Calculated properties

- Bi₂MgBa₂ (Ibam): r²SCAN+rVV10 elastic stiffness constant C11 48.4 GPa, elastic stiffness constant C12 24.0 GPa, elastic stiffness constant C13 19.1 GPa, elastic stiffness constant C22 59.9 GPa, elastic stiffness constant C23 12.7 GPa, elastic stiffness constant C33 63.5 GPa
- ZrCuKSe₃ (Cmcm): r2SCAN elastic stiffness constant C11 104 GPa, elastic stiffness constant C12 17.1 GPa, elastic stiffness constant C13 15.0 GPa, elastic stiffness constant C22 42.5 GPa, elastic stiffness constant C23 15.8 GPa, elastic stiffness constant C33 124 GPa
- FeLa₄OS₆ (Cm): r2SCAN elastic stiffness constant C46 -2.6 GPa
- TiNiY₂O₆ (P2₁/c): r²SCAN+U elastic stiffness constant C44 116 GPa, elastic stiffness constant C55 85.4 GPa, elastic stiffness constant C66 87.4 GPa, elastic stiffness constant C15 -0.7 GPa, elastic stiffness constant C25 -3.7 GPa, elastic stiffness constant C35 9.8 GPa
- CuSbF5 (C2/c): r²SCAN+rVV10 elastic stiffness constant C44 8.9 GPa, elastic stiffness constant C55 45.9 GPa, elastic stiffness constant C66 0.6 GPa, elastic stiffness constant C15 28.1 GPa, elastic stiffness constant C25 -6.0 GPa, elastic stiffness constant C35 -3.8 GPa
- MoMg₃N₄ (C2/m): r2SCAN elastic stiffness constant C44 46.9 GPa, elastic stiffness constant C55 97.5 GPa, elastic stiffness constant C66 106 GPa, elastic stiffness constant C15 26.1 GPa, elastic stiffness constant C25 -1.6 GPa, elastic stiffness constant C35 5.4 GPa
- BaRhBi2 (Cmcm): r²SCAN+rVV10 elastic stiffness constant C44 22.7 GPa, elastic stiffness constant C55 24.0 GPa, elastic stiffness constant C66 21.7 GPa
- Ti8NiPd3 (P4/mmm): r2SCAN elastic stiffness constant C11 243 GPa, elastic stiffness constant C12 95.5 GPa, elastic stiffness constant C13 129 GPa, elastic stiffness constant C33 179 GPa, elastic stiffness constant C44 83.5 GPa, elastic stiffness constant C66 66.2 GPa
- NpNa₂RbO₅ (Immm): r2SCAN (remark: elastically unstable) elastic stiffness constant C44 -27.8 GPa, elastic stiffness constant C55 32.3 GPa, elastic stiffness constant C66 22.7 GPa
- Ca₃MgFe₂C₆O₁₈ (P1̄): r²SCAN+U elastic stiffness constant C44 41.4 GPa, elastic stiffness constant C55 39.4 GPa, elastic stiffness constant C66 45.0 GPa, elastic stiffness constant C14 -20.2 GPa, elastic stiffness constant C15 -6.2 GPa, elastic stiffness constant C16 -14.4 GPa
- Rb₂H₇P₃O₉ (P1̄): r2SCAN elastic stiffness constant C11 36.2 GPa, elastic stiffness constant C12 10.9 GPa, elastic stiffness constant C13 12.0 GPa, elastic stiffness constant C22 20.9 GPa, elastic stiffness constant C23 14.2 GPa, elastic stiffness constant C33 28.7 GPa
- RhGeTe3 (R-3): r²SCAN+rVV10 elastic stiffness constant C11 125 GPa, elastic stiffness constant C12 38.7 GPa, elastic stiffness constant C13 18.1 GPa, elastic stiffness constant C33 28.4 GPa, elastic stiffness constant C44 9.6 GPa, elastic stiffness constant C14 -0.5 GPa
- Ba3GaSb3 (Pnma): r²SCAN+rVV10 elastic stiffness constant C44 14.2 GPa, elastic stiffness constant C55 16.1 GPa, elastic stiffness constant C66 13.4 GPa
- Sr3Ag2Zn2 (C2/m): r2SCAN elastic stiffness constant C44 13.5 GPa, elastic stiffness constant C55 14.5 GPa, elastic stiffness constant C66 11.1 GPa, elastic stiffness constant C15 0.9 GPa, elastic stiffness constant C25 1.2 GPa, elastic stiffness constant C35 5.9 GPa
- NbTeI₃ (P2/c): r²SCAN+rVV10 elastic stiffness constant C11 30.3 GPa, elastic stiffness constant C12 6.1 GPa, elastic stiffness constant C13 6.9 GPa, elastic stiffness constant C22 30.1 GPa, elastic stiffness constant C23 6.9 GPa, elastic stiffness constant C33 54.4 GPa
- NbRuRhAu (Pmmm): r2SCAN elastic stiffness constant C11 357 GPa, elastic stiffness constant C12 213 GPa, elastic stiffness constant C13 184 GPa, elastic stiffness constant C22 367 GPa, elastic stiffness constant C23 183 GPa, elastic stiffness constant C33 356 GPa
- hcp Tc (P6₃/mmc): r2SCAN elastic stiffness constant C11 507 GPa, elastic stiffness constant C12 254 GPa, elastic stiffness constant C13 193 GPa, elastic stiffness constant C33 575 GPa, elastic stiffness constant C44 113 GPa
- InRh₃Y₂ (P3̄m1): r2SCAN elastic stiffness constant C11 194 GPa, elastic stiffness constant C12 105 GPa, elastic stiffness constant C13 93.8 GPa, elastic stiffness constant C33 202 GPa, elastic stiffness constant C44 44.6 GPa, elastic stiffness constant C14 5.2 GPa
- As2Te5 (C2/m): r²SCAN+rVV10 elastic stiffness constant C46 -12.3 GPa
- Mn₉Ti₂Sc (R3̄m): r2SCAN elastic stiffness constant C11 183 GPa, elastic stiffness constant C12 13.0 GPa, elastic stiffness constant C13 13.0 GPa, elastic stiffness constant C33 173 GPa, elastic stiffness constant C44 61.9 GPa, elastic stiffness constant C14 4.0 GPa
- Pd₄SrAs₂ (Cmmm): r2SCAN elastic stiffness constant C44 43.9 GPa, elastic stiffness constant C55 8.2 GPa, elastic stiffness constant C66 49.1 GPa
- NiZn2 (Cmcm): r2SCAN elastic stiffness constant C11 165 GPa, elastic stiffness constant C12 132 GPa, elastic stiffness constant C13 139 GPa, elastic stiffness constant C22 210 GPa, elastic stiffness constant C23 83.7 GPa, elastic stiffness constant C33 208 GPa
- Sc₃O₃N (P2₁/m): r2SCAN elastic stiffness constant C11 393 GPa, elastic stiffness constant C12 82.2 GPa, elastic stiffness constant C13 88.0 GPa, elastic stiffness constant C22 400 GPa, elastic stiffness constant C23 131 GPa, elastic stiffness constant C33 304 GPa
- La₉CSb₅O₄ (P4/n): r²SCAN+rVV10 elastic stiffness constant C11 132 GPa, elastic stiffness constant C12 49.2 GPa, elastic stiffness constant C13 31.4 GPa, elastic stiffness constant C33 120 GPa, elastic stiffness constant C44 24.0 GPa, elastic stiffness constant C66 34.7 GPa